crystal & system & method & remark & result \\
\hline
α-cristobalite SiO2(101) surface with 2.4 OSi(CH3)3 and 2.4 OH groups per nm² & C atom (in a molecule with no bond to the surface; bonded to 3 H and C; 2.2 Å above the adsorbate-free surface's top heavy atom) of intact adsorbed Hf(MeCp)2Me(OMe), coverage 0.61 per nm² & r2SCAN+rVV10 & one of several forms of this termination & C–H bond length 1.09 Å; carbon–carbon bond length 1.49 Å \\
fluorinated m-HfO2(-111) at a coverage of 18.3 F atoms nm⁻² & C atom (bonded to H, 2 C and Mg; C-C 1.39 to 1.49 Å, C-Mg 2.28 Å) of intact adsorbed MgCp2, coverage 0.76 per nm² & r2SCAN+rVV10 & the surface is metastable, as it has a lower form; partly dissociated, with a bond stretched by over 18%; a bond of the surface opens & C–H bond length 1.09 Å; vertical distance above the highest heavy atom of the adsorbate-free surface 1.6 Å \\
bare NiSi(010), in the setting Pnma, whose b is the shortest axis & C atom (bonded to H, O and 2 C) of intact adsorbed AlMe2(OiPr), coverage 0.44 per nm² & r2SCAN+rVV10 & the thin slab distorts; the surface is metastable, as it has a lower form; at best metastable, as a reacted form is lower & C–H bond length 1.10 Å; C–O bond length 1.48 Å; carbon–carbon bond length 1.51 Å; vertical distance above the highest heavy atom of the adsorbate-free surface 2.5 Å \\
bare InP(110) & C atom (bonded to H and 2 C; one of 3 alike) of intact adsorbed pyridine, coverage 0.68 per nm² & r2SCAN+rVV10 & - & C–H bond length 1.08 Å; minimum bond distance r_min(C–C) 1.38 Å; longest C–C bond length 1.39 Å; vertical distance above the highest heavy atom of the adsorbate-free surface 3.1 Å \\
hydroxylated m-ZrO2(-111) slab with 4.5 bridge-bonded OH per nm² of surface & C atom (bonded to 2 H, O and C) of intact adsorbed BuOH, coverage 0.75 per nm² & r2SCAN+rVV10 & a bond of the surface opens & C–H bond length 1.09 Å; C–O bond length 1.43 Å; carbon–carbon bond length 1.52 Å; vertical distance above the highest heavy atom of the adsorbate-free surface 1.3 Å \\
ZnO(10-10) (wurtzite), fluorinated, 11.9 F per square nanometre & C atom (bonded to H and 2 C) of intact adsorbed hexafluoroacetylacetone (enol), coverage 0.75 per nm² & r2SCAN+rVV10 & the surface is metastable, as it has a lower form; at best metastable, as a reacted form is lower; a bond of the surface opens & C–H bond length 1.08 Å; minimum bond distance r_min(C–C) 1.38 Å; longest C–C bond length 1.40 Å; vertical distance above the highest heavy atom of the adsorbate-free surface 2.2 Å \\
bare Ru(0001) & C atom (in C14H18Ru; bonded to H and 2 C, and to Ru of the surface; C-C 1.44 Å, C-surface Ru 2.26 Å; one of 2 alike) of reacted Ru(EtCp)2 (rearranged), coverage 0.99 per nm² & r2SCAN+rVV10 & other products may be lower & C–H bond length 1.08 Å; vertical distance above the highest heavy atom of the adsorbate-free surface 2.3 Å \\
p(2×2)-O/Ir(111) (0.25 ML, fcc hollow) & C atom (bonded to 3 H and C) of intact adsorbed HNEtMe, coverage 0.98 per nm² & r2SCAN+rVV10 & - & C–H bond length 1.09 Å; carbon–carbon bond length 1.52 Å; vertical distance above the highest heavy atom of the adsorbate-free surface 3.0 Å \\